Relaxed structures from a DFT study of Se on As's site at the Ga core of the Lomer edge dislocation in GaAs (F-43m)

They can include metastable forms and reference structures, such as a clean host or a free molecule. Learned potentials proposed many of the starting structures, and made any amorphous part.

The defect in the dipole's cell (As279Ga280Se, charge +1), relaxed in r2SCAN:
560
Lattice="19.9079 -20.1493 -2.0116 19.9108 20.1493 1.9971 0 0 16.0337" pbc="T T T"
Ga 19.95 -18.004 -0.005
As 22.05 -16.566 -0.01
As 18.075 -16.511 -0.008
Ga 24.434 -12.279 -0.008
Ga 20.44 -12.249 -0.008
Ga 16.544 -12.14 -0.006
Ga 12.632 -11.98 -0.005
As 26.511 -10.879 -0.01
As 18.532 -10.754 -0.007
As 22.454 -10.813 -0.009
As 10.616 -10.676 -0.004
As 14.637 -10.677 -0.006
Ga 8.634 -6.685 -0.003
Ga 12.594 -6.671 -0.005
Ga 16.498 -6.565 -0.006
Ga 20.369 -6.477 -0.008
Ga 24.378 -6.468 -0.01
Ga 28.467 -6.376 -0.011
Ga 32.578 -6.378 -0.012
As 10.607 -5.358 -0.004
As 6.723 -5.238 -0.003
As 14.502 -5.224 -0.005
As 18.355 -5.039 -0.007
As 22.318 -5.028 -0.009
As 26.356 -4.975 -0.01
As 34.69 -4.977 -0.012
As 30.524 -4.854 -0.011
Ga 9.41 -1.266 -0.003
Ga 11.853 -1.222 -0.004
Ga 5.326 -0.986 -0.002
Ga 1.512 -0.757 -0.001
Ga 15.695 -0.83 -0.007
Ga 19.698 -0.746 -0.007
Ga 23.731 -0.7 -0.009
Ga 37.314 -0.703 -0.014
Ga 27.821 -0.621 -0.01
Ga 33.229 -0.621 -0.012
As 19.552 -19.404 1.997
Ga 18.291 -15.095 1.997
Ga 22.259 -15.14 1.996
As 20.33 -13.673 1.995
As 24.35 -13.74 1.992
As 16.476 -13.518 1.998
Ga 18.53 -9.361 1.997
Ga 22.455 -9.366 1.995
Ga 26.5 -9.389 1.995
Ga 30.524 -9.397 1.994
Ga 10.617 -9.335 2
Ga 14.625 -9.331 1.998
As 8.606 -8.021 2.002
As 12.621 -8.013 1.998
As 16.577 -7.933 1.998
As 20.471 -7.901 1.996
As 24.463 -7.928 1.994
As 28.511 -7.873 1.994
Ga 10.601 -4.018 1.994
Ga 6.848 -3.888 2
Ga 14.385 -3.862 1.996
Ga 18.164 -3.629 1.997
Ga 22.132 -3.598 1.996
Ga 26.221 -3.52 1.994
Ga 34.823 -3.523 1.992
Ga 30.522 -3.361 1.993
As 8.768 -2.492 2.008
As 12.433 -2.51 1.997
As 16.112 -2.217 1.999
As 20.05 -2.15 1.997
As 24.059 -2.119 1.995
As 36.985 -2.12 1.991
As 28.223 -2.023 1.994
As 32.825 -2.024 1.992
Ga 13.082 1.903 2.005
Ga 4.061 2.099 2.019
Ga 17.189 2.096 1.998
Ga 21.196 2.144 1.996
Ga 25.132 2.204 1.996
Ga 35.924 2.206 1.99
Ga 28.794 2.681 1.993
Ga 32.261 2.681 1.993
As 10.638 3.127 2
As 6.25 3.471 1.992
As 15.002 3.473 2
As 19.102 3.584 1.997
As 23.071 3.636 1.996
As 26.771 3.932 1.994
As 34.284 3.932 1.992
As 30.528 4.278 1.993
Ga 8.601 7.731 2.005
Ga 12.632 7.723 2.001
Ga 16.709 7.864 1.999
Ga 20.702 7.896 1.997
Ga 24.597 8.004 1.995
Ga 28.512 8.168 1.994
As 10.618 9.248 2.001
As 14.63 9.265 1.999
As 18.687 9.332 1.998
As 22.61 9.392 1.995
As 26.503 9.467 1.995
Ga 24.637 13.571 1.995
Ga 16.757 13.675 1.999
Ga 20.759 13.658 1.997
As 18.817 15.115 1.997
As 22.775 15.093 1.996
As 5.097 -2.264 2.054
Ga 8.245 1.991 2.07
Ga 19.948 -18.002 4.002
As 22.043 -16.564 4
As 18.073 -16.511 4.001
Ga 24.434 -12.283 3.998
Ga 20.44 -12.249 4
Ga 16.544 -12.14 4.002
Ga 12.632 -11.979 4.003
As 26.511 -10.881 3.998
As 18.532 -10.754 4.001
As 22.455 -10.815 3.998
As 10.616 -10.675 4.005
As 14.637 -10.676 4.002
Ga 8.636 -6.681 4.007
Ga 12.593 -6.668 3.999
Ga 16.497 -6.563 4.001
Ga 20.37 -6.478 4
Ga 24.378 -6.468 3.999
Ga 28.467 -6.376 3.998
Ga 32.579 -6.378 3.997
As 10.607 -5.352 3.999
As 6.728 -5.232 4.011
As 14.501 -5.221 4.001
As 18.356 -5.04 4.002
As 22.318 -5.028 4
As 26.356 -4.975 3.998
As 34.691 -4.977 3.996
As 30.524 -4.854 3.997
Ga 9.413 -1.233 4.016
Ga 11.845 -1.24 4.007
Ga 5.549 -0.809 4.019
Ga 15.689 -0.826 4.004
Ga 1.53 -0.748 4.01
Ga 19.697 -0.745 4.001
Ga 23.731 -0.7 4
Ga 37.319 -0.7 3.995
Ga 27.821 -0.621 3.998
Ga 33.23 -0.621 3.996
As 7.762 0.531 4.003
As 13.489 0.527 4.009
As 3.672 0.696 4.013
As 17.56 0.694 4.002
As 21.589 0.744 4
As 25.625 0.816 4
As 35.429 0.818 3.994
As 29.284 1.344 3.998
As 31.77 1.344 3.997
Ga 10.617 4.65 4.019
Ga 6.411 4.916 4.011
Ga 14.834 4.912 4.006
Ga 18.886 5.006 4.002
Ga 22.852 5.051 4.001
Ga 26.681 5.304 3.998
Ga 34.373 5.305 3.996
Ga 30.528 5.577 3.997
As 8.583 6.222 4.006
As 12.654 6.216 4.004
As 16.796 6.412 4.003
As 20.815 6.474 4.001
As 24.666 6.628 3.999
As 28.517 6.835 3.998
As 32.537 6.836 3.996
Ga 14.638 10.755 4.004
Ga 18.682 10.776 4.003
Ga 22.609 10.783 4.001
Ga 26.515 10.81 3.999
As 16.675 12.216 4.003
As 20.666 12.241 4.003
As 24.562 12.21 4.001
As 12.629 12.275 4.004
Ga 18.997 16.544 4.002
Ga 22.942 16.487 4.01
As 21.082 17.994 4.004
As 19.553 -19.404 6.005
Ga 18.29 -15.094 6.005
Ga 22.257 -15.138 6.004
As 20.328 -13.672 6.005
As 24.347 -13.737 6.003
As 16.475 -13.517 6.007
Ga 18.53 -9.36 6.005
Ga 22.457 -9.369 6.003
Ga 26.5 -9.39 6.002
Ga 30.524 -9.398 6.001
Ga 10.618 -9.333 6.009
Ga 14.624 -9.329 6.005
As 8.608 -8.019 6.011
As 12.621 -8.011 6.005
As 16.577 -7.932 6.005
As 20.472 -7.902 6.004
As 24.463 -7.929 6.003
As 28.511 -7.874 6.002
Ga 10.615 -4.027 6.009
Ga 6.847 -3.864 6.01
Ga 14.391 -3.865 6.008
Ga 18.165 -3.628 6.006
Ga 22.133 -3.597 6.004
Ga 26.222 -3.519 6.002
Ga 34.827 -3.521 6
Ga 30.524 -3.36 6.001
As 8.79 -2.507 6.011
As 12.442 -2.515 6.01
As 5.123 -2.215 6.013
As 16.114 -2.216 6.007
As 20.051 -2.15 6.005
As 24.06 -2.118 6.004
As 36.99 -2.119 5.999
As 28.224 -2.023 6.002
As 32.827 -2.024 6
Ga 8.194 1.926 6.014
Ga 13.058 1.912 6.01
Ga 4.054 2.104 6.017
Ga 17.184 2.097 6.006
Ga 21.195 2.144 6.005
Ga 25.131 2.204 6.004
Ga 35.923 2.206 5.999
Ga 28.794 2.681 6.002
Ga 32.26 2.681 6.001
As 10.619 3.112 6.011
As 6.243 3.47 6.011
As 14.996 3.468 6.008
As 19.1 3.583 6.006
As 23.07 3.635 6.005
As 26.771 3.931 6.002
As 34.282 3.933 6
As 30.527 4.277 6.001
Ga 8.6 7.728 6.012
Ga 12.633 7.722 6.01
Ga 16.709 7.864 6.008
Ga 20.702 7.896 6.006
Ga 24.597 8.004 6.004
Ga 28.512 8.168 6.002
As 10.617 9.246 6.009
As 14.63 9.264 6.008
As 18.688 9.333 6.008
As 22.61 9.392 6.005
As 26.504 9.468 6.004
Ga 24.643 13.577 6.004
Ga 16.758 13.676 6.008
Ga 20.762 13.66 6.01
As 18.819 15.116 6.008
As 22.777 15.094 6.017
Ga 19.948 -18.002 8.008
As 22.043 -16.564 8.008
As 18.072 -16.511 8.009
Ga 24.434 -12.283 8.008
Ga 20.44 -12.249 8.009
Ga 16.543 -12.138 8.011
Ga 12.633 -11.979 8.012
As 26.511 -10.881 8.007
As 18.531 -10.753 8.01
As 22.455 -10.814 8.009
As 10.617 -10.675 8.013
As 14.636 -10.673 8.011
Ga 8.634 -6.677 8.014
Ga 12.597 -6.673 8.012
Ga 16.499 -6.565 8.011
Ga 20.37 -6.478 8.008
Ga 24.379 -6.468 8.007
Ga 28.468 -6.376 8.006
Ga 32.58 -6.377 8.005
As 10.614 -5.36 8.013
As 6.728 -5.225 8.014
As 14.504 -5.225 8.012
As 18.357 -5.04 8.009
As 22.319 -5.028 8.008
As 26.357 -4.975 8.006
As 34.692 -4.976 8.004
As 30.525 -4.854 8.005
Ga 9.405 -1.232 8.013
Ga 11.838 -1.237 8.013
Ga 5.556 -0.817 8.015
Ga 15.685 -0.824 8.01
Ga 1.537 -0.742 8.016
Ga 19.696 -0.745 8.009
Ga 23.73 -0.7 8.008
Ga 37.32 -0.699 8.003
Ga 27.821 -0.621 8.006
Ga 33.231 -0.621 8.004
As 7.755 0.533 8.014
As 13.486 0.529 8.011
As 3.678 0.695 8.016
As 17.558 0.694 8.009
As 21.588 0.744 8.009
As 25.625 0.816 8.008
As 35.429 0.818 8.003
As 29.283 1.343 8.006
As 31.77 1.344 8.005
Ga 10.617 4.643 8.013
Ga 6.405 4.918 8.014
Ga 14.832 4.911 8.011
Ga 18.886 5.006 8.01
Ga 22.852 5.05 8.009
Ga 26.681 5.304 8.007
Ga 34.373 5.306 8.004
Ga 30.528 5.577 8.006
As 8.582 6.219 8.013
As 12.652 6.215 8.012
As 16.796 6.41 8.011
As 20.815 6.474 8.01
As 24.666 6.628 8.008
As 28.517 6.835 8.007
As 32.537 6.837 8.005
Ga 14.639 10.755 8.012
Ga 18.684 10.777 8.012
Ga 22.611 10.785 8.009
Ga 26.516 10.812 8.008
As 16.676 12.217 8.012
As 20.668 12.242 8.013
As 24.564 12.213 8.009
As 12.63 12.274 8.012
Ga 19.006 16.549 8.011
Ga 22.978 16.523 8.01
As 21.091 17.999 8.011
As 19.552 -19.404 10.013
Ga 18.291 -15.094 10.013
Ga 22.259 -15.14 10.012
As 20.33 -13.673 10.014
As 24.35 -13.739 10.014
As 16.476 -13.517 10.015
Ga 18.53 -9.36 10.015
Ga 22.455 -9.366 10.012
Ga 26.5 -9.389 10.01
Ga 30.524 -9.397 10.008
Ga 10.618 -9.333 10.017
Ga 14.624 -9.329 10.017
As 8.607 -8.019 10.016
As 12.62 -8.01 10.019
As 16.577 -7.932 10.016
As 20.471 -7.901 10.013
As 24.463 -7.928 10.011
As 28.511 -7.873 10.01
Ga 10.615 -4.027 10.017
Ga 6.847 -3.864 10.017
Ga 14.391 -3.865 10.016
Ga 18.165 -3.628 10.013
Ga 22.133 -3.597 10.012
Ga 26.222 -3.519 10.01
Ga 34.827 -3.521 10.008
Ga 30.524 -3.36 10.009
As 8.79 -2.507 10.014
As 12.442 -2.515 10.016
As 5.123 -2.215 10.017
As 16.114 -2.217 10.013
As 20.051 -2.15 10.013
As 24.06 -2.119 10.012
As 36.99 -2.119 10.007
As 28.224 -2.023 10.01
As 32.827 -2.024 10.008
Ga 8.194 1.926 10.014
Ga 13.058 1.912 10.012
Ga 4.054 2.104 10.015
Ga 17.184 2.097 10.013
Ga 21.195 2.144 10.013
Ga 25.131 2.204 10.012
Ga 35.923 2.206 10.007
Ga 28.794 2.681 10.01
Ga 32.26 2.681 10.009
As 10.62 3.112 10.015
As 6.243 3.47 10.017
As 14.996 3.468 10.014
As 19.1 3.583 10.014
As 23.07 3.635 10.013
As 26.771 3.931 10.011
As 34.282 3.933 10.008
As 30.527 4.277 10.01
Ga 8.6 7.728 10.015
Ga 12.633 7.722 10.015
Ga 16.709 7.863 10.014
Ga 20.703 7.896 10.013
Ga 24.598 8.004 10.012
Ga 28.513 8.169 10.011
As 10.617 9.246 10.017
As 14.63 9.264 10.016
As 18.687 9.332 10.015
As 22.611 9.392 10.012
As 26.505 9.468 10.012
Ga 24.645 13.583 10.012
Ga 16.761 13.678 10.015
Ga 20.771 13.671 10.014
As 18.822 15.119 10.014
As 22.787 15.11 10.013
Ga 19.95 -18.003 12.015
As 22.05 -16.566 12.018
As 18.075 -16.511 12.017
Ga 24.434 -12.279 12.014
Ga 20.44 -12.249 12.017
Ga 16.544 -12.14 12.019
Ga 12.632 -11.979 12.02
As 26.511 -10.879 12.014
As 18.532 -10.754 12.019
As 22.454 -10.812 12.016
As 10.616 -10.675 12.021
As 14.637 -10.676 12.02
Ga 8.636 -6.681 12.021
Ga 12.593 -6.668 12.024
Ga 16.496 -6.563 12.021
Ga 20.369 -6.477 12.017
Ga 24.378 -6.468 12.015
Ga 28.468 -6.376 12.014
Ga 32.579 -6.378 12.013
As 10.607 -5.352 12.027
As 6.728 -5.232 12.017
As 14.501 -5.221 12.022
As 18.356 -5.039 12.017
As 22.318 -5.028 12.016
As 26.356 -4.975 12.015
As 34.691 -4.977 12.012
As 30.524 -4.854 12.014
Ga 9.413 -1.233 12.01
Ga 11.845 -1.24 12.019
Ga 5.549 -0.809 12.01
Ga 15.689 -0.826 12.016
Ga 1.53 -0.748 12.022
Ga 19.697 -0.745 12.017
Ga 23.731 -0.7 12.016
Ga 37.318 -0.7 12.011
Ga 27.821 -0.621 12.015
Ga 33.23 -0.621 12.013
As 7.761 0.531 12.025
As 13.489 0.527 12.013
As 3.672 0.696 12.019
As 17.559 0.694 12.017
As 21.589 0.743 12.017
As 25.625 0.816 12.017
As 35.429 0.818 12.011
As 29.284 1.343 12.014
As 31.77 1.344 12.013
Ga 10.617 4.65 12.008
Ga 6.41 4.916 12.018
Ga 14.834 4.912 12.016
Ga 18.886 5.006 12.017
Ga 22.853 5.05 12.017
Ga 26.681 5.304 12.015
Ga 34.374 5.306 12.013
Ga 30.528 5.577 12.014
As 8.583 6.222 12.02
As 12.654 6.216 12.02
As 16.796 6.411 12.019
As 20.815 6.474 12.017
As 24.666 6.628 12.015
As 28.518 6.835 12.015
As 32.537 6.837 12.013
Ga 14.639 10.755 12.019
Ga 18.684 10.777 12.017
Ga 22.611 10.785 12.016
Ga 26.516 10.812 12.015
As 16.676 12.217 12.019
As 20.668 12.242 12.014
As 24.564 12.213 12.014
As 12.63 12.275 12.02
Ga 19.006 16.549 12.018
Ga 22.978 16.523 12.016
As 21.091 17.999 12.015
As 19.546 -19.401 14.022
Ga 18.292 -15.095 14.022
Ga 22.26 -15.139 14.021
As 20.33 -13.673 14.021
As 24.347 -13.734 14.02
As 16.477 -13.518 14.023
Ga 18.53 -9.36 14.023
Ga 22.455 -9.366 14.02
Ga 26.5 -9.389 14.019
Ga 30.524 -9.397 14.018
Ga 10.617 -9.335 14.025
Ga 14.625 -9.331 14.024
As 8.606 -8.021 14.025
As 12.621 -8.013 14.025
As 16.577 -7.933 14.023
As 20.471 -7.901 14.021
As 24.463 -7.928 14.019
As 28.511 -7.873 14.019
Ga 10.601 -4.018 14.032
Ga 6.848 -3.888 14.027
Ga 14.385 -3.862 14.027
Ga 18.164 -3.629 14.022
Ga 22.132 -3.598 14.021
Ga 26.221 -3.52 14.019
Ga 34.823 -3.523 14.017
Ga 30.522 -3.361 14.018
As 8.768 -2.492 14.018
As 12.433 -2.51 14.029
As 5.097 -2.264 13.976
As 16.112 -2.217 14.021
As 20.05 -2.15 14.022
As 24.059 -2.119 14.02
As 36.985 -2.12 14.015
As 28.223 -2.023 14.019
As 32.825 -2.024 14.017
Ga 13.081 1.903 14.017
Ga 8.244 1.991 13.959
Ga 4.061 2.1 14.012
Ga 17.189 2.096 14.021
Ga 21.196 2.143 14.021
Ga 25.132 2.204 14.021
Ga 35.924 2.206 14.015
Ga 28.794 2.681 14.018
Ga 32.261 2.681 14.017
As 10.637 3.126 14.025
As 6.25 3.472 14.036
As 15.002 3.473 14.022
As 19.102 3.584 14.022
As 23.071 3.635 14.021
As 26.771 3.931 14.019
As 34.284 3.932 14.017
As 30.528 4.278 14.018
Ga 8.601 7.731 14.022
Ga 12.633 7.723 14.023
Ga 16.709 7.864 14.022
Ga 20.702 7.896 14.021
Ga 24.597 8.004 14.02
Ga 28.512 8.168 14.019
As 10.618 9.248 14.025
As 14.63 9.265 14.024
As 18.688 9.333 14.022
As 22.61 9.392 14.019
As 26.504 9.468 14.019
Ga 24.643 13.577 14.019
Ga 16.758 13.676 14.023
Ga 20.762 13.66 14.018
As 18.819 15.117 14.021
As 22.777 15.094 14.008
As 13.498 0.535 16.028
Se 7.736 0.581 16.032
As 3.658 0.717 16.032
As 17.561 0.695 16.026
As 21.589 0.744 16.025
As 25.625 0.816 16.025
As 35.428 0.819 16.019
As 29.284 1.344 16.023
As 31.77 1.344 16.022
Ga 10.614 4.659 16.029
Ga 6.411 4.931 16.031
Ga 14.834 4.912 16.028
Ga 18.886 5.006 16.026
Ga 22.852 5.051 16.025
Ga 26.681 5.304 16.023
Ga 34.374 5.305 16.021
Ga 30.528 5.577 16.022
As 8.584 6.229 16.03
As 12.654 6.217 16.029
As 16.796 6.412 16.027
As 20.814 6.474 16.026
As 24.666 6.628 16.024
As 28.517 6.835 16.023
As 32.537 6.837 16.021
Ga 14.638 10.755 16.028
Ga 18.682 10.775 16.026
Ga 22.609 10.783 16.024
Ga 26.515 10.81 16.024
As 16.675 12.216 16.027
As 20.666 12.241 16.024
As 24.562 12.21 16.022
As 12.629 12.275 16.029
Ga 18.997 16.544 16.026
Ga 22.943 16.487 16.016
As 21.082 17.994 16.022
